Calculated properties

When AlGaP (87.5% Al)/GaAsP (50% P) grown on GaP(001) is calculated with HSE06 with spin–orbit coupling, the electron barrier from the first layer into the second is 0.524 eV, the hole barrier from the first layer into the second is -0.911 eV, the calculated first layer's gap is 2.203 eV and the calculated second layer's gap is 1.816 eV.
When Al0.6875Ga0.3125As0.4375P0.5625/GaAsP (56.25% P) grown on In0.125Ga0.875P(001) is calculated with HSE06 with spin–orbit coupling, the electron barrier from the first layer into the second is 0.400 eV, the hole barrier from the first layer into the second is -0.388 eV, the calculated first layer's gap is 1.956 eV and the calculated second layer's gap is 1.968 eV.
We ran HSE06 with spin–orbit coupling on SiGe (50% Ge)/SiSn (6.25% Sn) grown on Si0.5625Ge0.4375(001) and found that its electron barrier from the first layer into the second is -0.304 eV, its hole barrier from the first layer into the second is 0.221 eV, its calculated first layer's gap is 0.979 eV and its calculated second layer's gap is 0.895 eV.
When In0.875Ga0.125As0.875Sb0.125/In0.125Al0.875As0.125Sb0.875 grown on AlP0.125Sb0.875(110) is calculated with HSE06 with spin–orbit coupling, the electron barrier from the first layer into the second is 1.276 eV, the hole barrier from the first layer into the second is -0.136 eV, the calculated first layer's gap is 0.180 eV and the calculated second layer's gap is 1.320 eV.
When In0.1875Ga0.8125As0.5Sb0.5/Al0.875Ga0.125As0.5Sb0.5 grown on InP(110) is calculated with HSE06 with spin–orbit coupling, the electron barrier from the first layer into the second is 0.441 eV, the hole barrier from the first layer into the second is 0.469 eV, the calculated first layer's gap is 0.609 eV and the calculated second layer's gap is 1.520 eV.
When InGaAs (81.25% In)/Al0.8125Ga0.1875As0.25Sb0.75 grown on InAs(001) is calculated with HSE06 with spin–orbit coupling, the electron barrier from the first layer into the second is 1.219 eV, the hole barrier from the first layer into the second is -0.127 eV, the calculated first layer's gap is 0.262 eV and the calculated second layer's gap is 1.355 eV.
When InGaSb (43.75% In)/InGaAs (87.5% In) grown on GaSb(110) is calculated with HSE06 with spin–orbit coupling, the electron barrier from the first layer into the second is -0.917 eV and the calculated second layer's gap is 0.177 eV.
We ran a dielectric-dependent hybrid with spin–orbit coupling on β-AlIn0.25Ga0.75O3/β-(Al0.75In0.25)2O3 grown on β-Ga2O3(001) and found that its electron barrier from the first layer into the second is 0.243 eV, its calculated first layer's gap is 5.706 eV and its calculated second layer's gap is 6.107 eV.
When BaZr0.75Sn0.25O3/BaSn0.5Ti0.5O3 grown on BaSn0.5Ti0.5O3(001) is calculated with a dielectric-dependent hybrid with spin–orbit coupling (remark: this method failed a lab check: barrier for electrons), the electron barrier from the first layer into the second is -0.803 eV.
When GaAsP (25% P)/AlAsP (43.75% P) grown on GaAs(001) is calculated with HSE06 with spin–orbit coupling, the electron barrier from the first layer into the second is -0.248 eV, the hole barrier from the first layer into the second is 0.656 eV, the calculated first layer's gap is 1.506 eV and the calculated second layer's gap is 1.914 eV.
When In0.0625Al0.8125Ga0.125As0.3125Sb0.6875/In0.4375Al0.1875Ga0.375As0.9375Sb0.0625 grown on InP(001) is calculated with HSE06 with spin–orbit coupling, the electron barrier from the first layer into the second is -0.781 eV, the hole barrier from the first layer into the second is 0.321 eV, the calculated first layer's gap is 1.280 eV and the calculated second layer's gap is 0.820 eV.
We ran HSE06 with spin–orbit coupling on InGaAs (75% In)/Al0.375Ga0.625As0.5625Sb0.4375 grown on In0.75Ga0.25As(001) and found that its electron barrier from the first layer into the second is 0.828 eV, its hole barrier from the first layer into the second is -0.220 eV, its calculated first layer's gap is 0.423 eV and its calculated second layer's gap is 1.032 eV.
When indium arsenide/AlAsSb (75% Sb) grown on AlAs0.25Sb0.75(001) is calculated with HSE06 with spin–orbit coupling, the electron barrier from the first layer into the second is 1.232 eV, the hole barrier from the first layer into the second is -0.066 eV, the calculated first layer's gap is 0.307 eV and the calculated second layer's gap is 1.473 eV.
When In0.125Al0.375Ga0.5As0.625P0.375/AlAs on GaAs(001) is calculated with HSE06 with spin–orbit coupling, the electron barrier from the first layer into the second is -0.220 eV, the hole barrier from the first layer into the second is 0.232 eV, the calculated first layer's gap is 1.960 eV and the calculated second layer's gap is 1.971 eV.
When InGaSb (25% In)/aluminum antimonide grown on In0.25Ga0.75Sb(001) is calculated with HSE06 with spin–orbit coupling, the electron barrier from the first layer into the second is 0.677 eV, the hole barrier from the first layer into the second is 0.458 eV, the calculated first layer's gap is 0.320 eV and the calculated second layer's gap is 1.455 eV.
We ran HSE06 with spin–orbit coupling on GaAsSb (68.75% Sb)/AlPSb (68.75% Sb) grown on InP(001) and found that its electron barrier from the first layer into the second is 0.214 eV, its hole barrier from the first layer into the second is 0.483 eV, its calculated first layer's gap is 0.652 eV and its calculated second layer's gap is 1.349 eV.
When gallium arsenide/zinc selenide grown on Ge(110) is calculated with HSE06 with spin–orbit coupling (remark: this method failed a lab check: barrier for electrons), the electron barrier from the first layer into the second is 0.057 eV. In the lab, the interface of GaAs with ZnSe shows a conduction band offset of 0.05 eV (ZnSe's edge is the higher, (100) face, crystalline ZnSe on GaAs(100), photoemission).
When AlAsSb (75% Sb)/AlGaSb (68.75% Al) grown on GaSb(001) is calculated with HSE06 with spin–orbit coupling, the electron barrier from the first layer into the second is 0.207 eV, the hole barrier from the first layer into the second is -0.252 eV, the calculated first layer's gap is 1.380 eV and the calculated second layer's gap is 1.335 eV.
We ran HSE06 with spin–orbit coupling on GaSb/In0.6875Ga0.3125As0.375Sb0.625 on GaSb(001) and found that its electron barrier from the first layer into the second is -0.493 eV, its hole barrier from the first layer into the second is 0.057 eV, its calculated first layer's gap is 0.589 eV and its calculated second layer's gap is 0.153 eV.
We ran HSE06 with spin–orbit coupling on HgMgS (31.25% Hg)/CdMgS (12.5% Cd) grown on GaAs(001) and found that its electron barrier from the first layer into the second is 0.898 eV, its hole barrier from the first layer into the second is 0.558 eV, its calculated first layer's gap is 2.594 eV and its calculated second layer's gap is 4.050 eV.
When AlAsSb (93.75% Sb)/InAlAs (81.25% In) grown on GaSb(001) is calculated with HSE06 with spin–orbit coupling, the electron barrier from the first layer into the second is -1.167 eV, the hole barrier from the first layer into the second is 0.212 eV, the calculated first layer's gap is 1.502 eV and the calculated second layer's gap is 0.548 eV.
We ran HSE06 with spin–orbit coupling on Al0.125Ga0.875As/Al0.625Ga0.375As on GaAs(001) and found that its electron barrier from the first layer into the second is 0.227 eV, its hole barrier from the first layer into the second is 0.289 eV, its calculated first layer's gap is 1.439 eV and its calculated second layer's gap is 1.955 eV.
We ran HSE06 with spin–orbit coupling on SiSn (12.5% Sn)/SiGe (53.125% Ge) grown on Si(110) and found that its electron barrier from the first layer into the second is 0.331 eV, its hole barrier from the first layer into the second is -0.037 eV, its calculated first layer's gap is 0.370 eV and its calculated second layer's gap is 0.663 eV.
When CdZnO (18.75% Cd)/zinc oxide grown on ZnO(10−10) is calculated with HSE06 with spin–orbit coupling, the electron barrier from the first layer into the second is 0.424 eV, the calculated first layer's gap is 1.954 eV and the calculated second layer's gap is 2.471 eV.
We ran HSE06 with spin–orbit coupling on InGaP (68.75% In)/GaAsP (18.75% P) grown on GaAs(001) and found that its electron barrier from the first layer into the second is 0.108 eV, its hole barrier from the first layer into the second is -0.319 eV, its calculated first layer's gap is 1.670 eV and its calculated second layer's gap is 1.459 eV.
We ran HSE06 with spin–orbit coupling on In0.875Al0.125As0.125P0.875/In0.75Al0.25As0.4375P0.5625 grown on InP(001) and found that its electron barrier from the first layer into the second is 0.022 eV, its hole barrier from the first layer into the second is -0.066 eV, its calculated first layer's gap is 1.460 eV and its calculated second layer's gap is 1.415 eV.
When CdMgS (56.25% Cd)/MgSSe (18.75% Se) grown on Hg0.0625Zn0.9375Se(001) is calculated with HSE06 with spin–orbit coupling, the electron barrier from the first layer into the second is 0.842 eV, the hole barrier from the first layer into the second is 0.283 eV, the calculated first layer's gap is 2.980 eV and the calculated second layer's gap is 4.105 eV.
We ran a dielectric-dependent hybrid with spin–orbit coupling on Ba0.5Pb0.5HfO3/barium stannate grown on BaSnO3(001) (remark: this method failed a lab check: barrier for electrons) and found that its electron barrier from the first layer into the second is -2.318 eV.
We ran HSE06 with spin–orbit coupling on Si0.78125Ge0.21875/Ge on Ge(001) and found that its electron barrier from the first layer into the second is 0.592 eV, its hole barrier from the first layer into the second is -0.415 eV, its calculated first layer's gap is 0.539 eV and its calculated second layer's gap is 0.716 eV.
We ran HSE06 with spin–orbit coupling on ZnSTe (37.5% Te)/In0.0625Al0.125Ga0.8125As grown on Ge(110) (remark: this method failed a lab check: barrier for electrons) and found that its electron barrier from the first layer into the second is -0.066 eV.
When HgZnS (62.5% Hg)/magnesium sulfide grown on Hg0.625Zn0.375S(001) is calculated with HSE06 with spin–orbit coupling, the electron barrier from the first layer into the second is 1.970 eV, the hole barrier from the first layer into the second is 1.262 eV, the calculated first layer's gap is 1.237 eV and the calculated second layer's gap is 4.468 eV.
When In0.25Ga0.75As0.375P0.625/AlGaAs (12.5% Al) grown on GaAs(001) is calculated with HSE06 with spin–orbit coupling, the electron barrier from the first layer into the second is -0.041 eV, the hole barrier from the first layer into the second is -0.155 eV, the calculated first layer's gap is 1.634 eV and the calculated second layer's gap is 1.439 eV.